Computed values

MgO (magnesia) [Fm-3m, #225], substitutional vanadium impurity at the Mg site, charge state +1, 2 unpaired electrons
functional: DFT-PBEsol
remark: sensitive to a small gap between the defect's levels
smallest eigenvalue of the on-site force-constant matrix of V: 19.4 eV/Å²
on-site force constant of V along the intermediate principal axis: 19.4 eV/Å²
on-site spring constant k$_{max}$ of vanadium in the direction of greatest stiffness: 21.9 eV/Å²